DFT results

Q: What does SevenNet-0 (machine-learned potential) give for cubic Al4CoNi3 (space group Im-3m) (+1% biaxial strain in the (001) plane, other dimensions held)?
A: The strain-induced change in total energy is 2.553 meV per atom and the mean in-plane stress (negative in compression) is 3.288 GPa.

Task: estimate the MACE-MPA-0 (machine-learned potential) result for trigonal CN2Nb2Ta (space group P3m1) (+1.5% biaxial strain in the (0001) plane).
Answer: strain-induced change in total energy 10.22 meV per atom and mean in-plane stress (negative in compression) 9.482 GPa

Q: What does rev-vdW-DF2 give for β-SnSe (space group Cmcm) (+1.6% biaxial strain in the (010) plane, other dimensions held)?
A: The strain-induced change in total energy is 4.974 meV per atom and the mean in-plane stress (negative in compression) is 1.826 GPa.

Q: What does SevenNet-l3i5 (machine-learned potential) give for cubic cerium hexaboride (space group Pm-3m) (+1% uniaxial strain along [111])?
A: The strain-induced change in total energy is 0.474 meV per atom and the σ (uniaxial, tension positive) is 1.513 GPa.

Task: estimate the bond-order (force field) result for CdZnTe2 (space group P3m1) (+1.5% biaxial strain in the (0001) plane, other dimensions held).
Answer: strain-induced change in total energy 4.751 meV per atom and mean in-plane stress (negative in compression) 1.549 GPa

Task: estimate the Stillinger-Weber (force field) result for trigonal Hg2Se3Te3Zn4 (space group P3m1) (+4.5% shear strain between [11-20] and [0001]).
Answer: strain-induced change in total energy 3.474 meV per atom and shear stress τ 0.915 GPa

Q: What does GFN1-xTB (tight binding) give for Ga3AlO6 (space group Cm) (-0.8% uniaxial strain along [010])?
A: The strain-induced change in total energy is 0.393 meV per atom and the σ (uniaxial, tension positive) is -1.439 GPa.

Q: What does DFT (LDA) give for hexagonal titanium orthosilicate (space group P-6m2) (+1% uniaxial strain along [11-20])?
A: The strain-induced change in total energy is 0.474 meV per atom and the σ (uniaxial, tension positive) is 0.761 GPa.

Task: estimate the DFT-PBEsol result for trigonal ordered In0.75Ga0.25Sb (space group P3m1) (+1.5% biaxial strain in the (0001) plane).
Answer: strain-induced change in total energy 4.222 meV per atom and mean in-plane stress (negative in compression) 1.344 GPa

Task: estimate the MEAM (force field) result for orthorhombic Ni2Pd (space group Immm) (+2% biaxial strain in the (010) plane, other dimensions held).
Answer: strain-induced change in total energy 11.83 meV per atom and mean in-plane stress (negative in compression) 7.227 GPa

Task: estimate the DFT-PBEsol result for hexagonal ordered Ge1.5Si1.5N4 (space group P-6) (-2% biaxial strain in the (0001) plane).
Answer: strain-induced change in total energy 13.49 meV per atom and mean in-plane stress (negative in compression) -9.492 GPa

Task: estimate the DFT-r2SCAN result for orthorhombic O6Sn2TiZr (space group Pmm2) (-1.5% uniaxial strain along [010]).
Answer: strain-induced change in total energy 1.295 meV per atom and σ (uniaxial, tension positive) -1.971 GPa

Q: What does Stillinger-Weber (force field) give for Cd5S2Se2Te (space group I-4m2) (-0.75% biaxial strain in the (100) plane)?
A: The strain-induced change in total energy is 1.031 meV per atom and the mean in-plane stress (negative in compression) is -0.804 GPa.

Q: What does PET-OMat-S+D3(BJ) (machine-learned potential) give for B20 cobalt monosilicide (-4.5% biaxial strain in the (001) plane)?
A: The strain-induced change in total energy is 65.74 meV per atom and the mean in-plane stress (negative in compression) is -23.56 GPa.

Q: What does SevenNet-0 (machine-learned potential) give for rhombohedral ordered ZnSe0.5Te0.5 (space group R3m) (+2% uniaxial strain along [0001])?
A: The strain-induced change in total energy is 2.089 meV per atom and the σ (uniaxial, tension positive) is 1.269 GPa.

Task: estimate the Buckingham (force field) result for rutile (titanium(IV) oxide) (-1.5% biaxial strain in the (001) plane).
Answer: strain-induced change in total energy 6.684 meV per atom and mean in-plane stress (negative in compression) -7.202 GPa